Q: What does PET-MAD-S 1.6 (machine-learned potential) give for MgHgZn3Te5 (R3m)?
A: The bulk modulus K is 42 GPa.

Task: estimate the DFT (PBEsol) result for In4PAs3 (Pm).
Answer: bulk modulus K 58 GPa

Q: What does HSE12 give for CsNaTeBr4Cl2 (C2)?
A: The bulk modulus K is 9 GPa.

Q: What does DFT (PBEsol) give for YHfN2 (R-3m)?
A: The bulk modulus K is 225 GPa.

Task: estimate the DFT (PBEsol) result for GaAlB2As4 (Amm2).
Answer: bulk modulus K 96 GPa

Task: estimate the DFT (PBEsol) result for TlGeP (P3m1).
Answer: bulk modulus K 56 GPa

Task: estimate the DFT (PBEsol) result for Pt2SiGe (Pmc21).
Answer: bulk modulus K 177 GPa

Task: estimate the PET-OMat-S (machine-learned potential) result for Ca6Mg2Cu3Ag (I4mm).
Answer: bulk modulus K 30 GPa